At the r2SCAN level, CdTe (F-43m) with P on 1.56% of the Te sites (2.3×10²⁰ cm⁻³) (periodic array of neutral dopants, at the undoped r2SCAN+rVV10 lattice, no spin-orbit coupling) (remark: not checked against measurements) shows an εv − εF for the undoped host with a jellium background at matched hole concentration of 0.081 eV. According to HISS, a near-interfacial V_O defect (neighbor substitution: 2 Hf → 2 La) in the all-amorphous HfO2/SiO2 heterostructure (at a depth of 2.7 Å in amorphous HfO2 from interface 1) (remark: one site in one model; a metastable level in HSE06; includes a wider rearrangement of the stack; the same calculation in HSE06 missed its lab check) has a thermodynamic transition level ε(+1/0) relative to the valence band maximum of amorphous HfO2 of 1.25 eV. At the r2SCAN+rVV10 on r2SCAN geometries level, Co_i in amorphous GeSe (defect charge +2, EF at mid-gap, mean over cells (lowest-energy site in each)) (remark: not checked against measurements; a learned potential made the glass) shows an incorporation energy with respect to bulk Co of 0.30 eV and a solution energy with a gas-phase Co atom as reference of -4.59 eV. At the HSE06 level, Sn on Hf's site next to interstitial Cu in monoclinic HfO2 (P21/c) (charge +2, spin 1/2, about C1 symmetry, nucleus: O with 1 Cu at 1.90 Å and 3 Hf at 2.13 to 2.20 Å, 1.9 Å from the atom with the most spin) shows a smallest-magnitude principal value of the ¹⁷O hyperfine tensor of -15.7 MHz, a principal component of A(¹⁷O) with the second-largest magnitude of -15.8 MHz, an oxygen-17 hyperfine interaction tensor eigenvalue farthest from zero of -64.2 MHz and a core correction A1c to the ¹⁷O Fermi-contact hyperfine coupling of 12.8 MHz. At the r2SCAN level, W5Si3 (I4/mcm) (W5Si3-type structure, in tension along [110], other stresses relaxed) (remark: past the first instability in r2SCAN) shows a d(W–Si) of the most stretched bond at tensile strain ε = 12.5% of 2.769 Å, a d(W–Si) of the most stretched bond at tensile strain ε = 15% of 2.843 Å, a d(W–Si) of the most stretched bond at tensile strain ε = 17.5% of 2.919 Å and a d(W–Si) of the most stretched bond at tensile strain ε = 20% of 3.093 Å. According to r2SCAN, substitutional Be on the Ga site paired with substitutional Te on the As site in gallium arsenide (charge state 0, C_3v symmetry) has an average Be–As bond length (3 bonds of the defect Be, 64-site supercell, single k-point) of 2.266 Å and a total magnetic moment (spin contribution) of 0 μ_B. According to HSE06, substitutional Al on the Si site paired with K at an interstitial site in low quartz (silica) (charge +1, spin 1/2, about C1 symmetry, nucleus: Si with 4 O at 1.60 to 1.63 Å, 3.47 Å from the atom with the most spin) (remark: HSE06, which gave the structure, may spread the hole too far; the isotropic part lacks core polarization) has an isotropic HFCC of ²⁹Si of 13.0 MHz and an A_dip(²⁹Si) (A∥ = A_iso + 2A_dip) of 0.46 MHz. According to RPBE, the Al-terminated θ-CuAl2(110) / 7 atomic planes of Ti-terminated rock-salt TiN(111) / Al-terminated θ-CuAl2(110) junction (listed from the bottom up, matched at 7:19:7 surface cells, strained by up to 1.8%, each crystal's close-packed rows turned from the last one's by 10° then 10°) (remark: the same calculation in r2SCAN missed its lab check; an idealized interface; a lead's crystal is distorted beside the interface) has a Wad of the TiN on the lower CuAl2 of 2.64 J/m^2. At the ωB97X-D3(BJ) level, a ligand-exchange intermediate for PtF6(g) + BCl3(g) → PtClF5(g) + BCl2F(g) (triplet, whose only reacting bonds are the old Pt-F and the new B-F) shows a scissile Pt–F bond distance of 2.05 Å, a Mayer bond order (MBO) of the Pt–F bond cleaved during the reaction of 0.36, a scissile B–Cl bond distance of 3.43 Å, a Mayer bond order (MBO) of the B–Cl bond cleaved during the reaction of 0.04, a Pt-Cl bond distance (bond that forms during the reaction) of 5.34 Å and a Pt-Cl Mayer bond order (bond formed by the reaction) of 0.00. According to r2SCAN, a Ga atom (bonded to 4 O; 3.89 Å from the defect) at an O vacancy holding one H (charge +1; as H on metal; the missing O was bonded to 2 Ga; nearest metals Ga at 1.8 Å, Ga at 2.4 Å, Zn at 2.7 Å, Ga at 2.9 Å and Zn at 3.0 Å) in amorphous 1:4:1 indium-gallium-zinc oxide (remark: such values missed their lab check; a learned potential made the glass) has a ⁷¹Ga C_Q of 9.5 MHz and an asymmetry parameter η of the electric field gradient tensor of 0.70. According to CCSD(T)//ωB97X-D3(BJ), the gas-phase dissociation AsCl2(OtBu) → AsCl2 + OtBu (remark: not checked against measurements) has a 0 K bond dissociation energy of 3.25 eV. At the r2SCAN+rVV10 level, polar orthorhombic (Pca21) Hf0.5Zr0.5O2 with Ga on 6.25% of the cation sites and P on 6.25% of the cation sites (stress-free, one quasi-random Hf14Zr14Ga2P2O64 cell, single domain, axis 1 the long one and 3 along the polarization as counted from fluorite) (remark: not checked against measurements) shows a piezoelectric modulus d31 of -4.0 pm/V, a piezoelectric modulus d32 of -3.3 pm/V, a piezoelectric modulus d15 of -2.2 pm/V and a piezoelectric modulus d24 of 8.4 pm/V.